- GeSe (germanium monoselenide) (Imm2, No. 44): r2SCAN+rVV10 formation energy per atom -0.14 eV per atom [measured: GeSe (Pnma): formation enthalpy = -50.3 kJ/mol (298.15 K)]